{"formula": "O interstitial at the asymmetric Σ75 (3 -4 0)/(2 -11 10) GB (θ = 52.2°) in CsCl-structured RuAl", "case": "site 66 of 127, sorted from most to least stable with an ML potential, 0.75 solute atoms nm⁻²", "xc": "RPBE", "remark": "not checked against measurements", "E_seg (vs. most stable site in bulk RuAl, negative = bound) [eV]": 0.06}